{"formula": "alpha-cristobalite SiO2 (101) surface, single silanol coverage 4.9 /nm²", "case": "reaction O-H* + SiMe3(NC4H8) → O-SiMe3* + pyrrolidine (first ligand exchange), 1.63 nm² cell", "xc": "r2SCAN+rVV10", "remark": "not checked against measurements; includes a rearrangement after desorption; the by-product is still bonded", "energy of desorption of the gaseous product [eV]": -0.25}
{"formula": "Si(001)-2x1:Cl", "case": "reaction GeH4(g) + Cl* → GeH3* + HCl(g) (exchange with a surface group; the two bonds swap partners) at a surface Si atom, 2.36 nm² cell", "xc": "rev-vdW-DF2//r2SCAN+rVV10", "remark": "not checked against measurements; includes a rearrangement after desorption", "energy of desorption of the gaseous product [eV]": -0.17}
{"formula": "chlorine-covered silicon (001)-2×1 surface with a single subsurface germanium atom immediately under the reacting site", "case": "reaction SiH4(g) + Cl* → H* + SiH3Cl(g) (exchange with a surface group; the two bonds swap partners) at a surface Si atom, 2.36 nm² cell", "xc": "ωB97M-V//r2SCAN+rVV10", "remark": "not checked against measurements; includes a rearrangement after desorption", "energy of desorption of the gaseous product [eV]": 0.07}
{"formula": "β-Si3N4(0001), surface coverage 6.0 NH2 nm⁻² and 6.0 NH nm⁻²", "case": "reaction N-H* + Ti(NMe2)4 → N-Ti(NMe2)3* + HNMe2 (first ligand exchange), 1.50 nm² cell", "xc": "rev-vdW-DF2//r2SCAN+rVV10", "remark": "not checked against measurements; includes a rearrangement after desorption", "energy of desorption of the gaseous product [eV]": -0.30}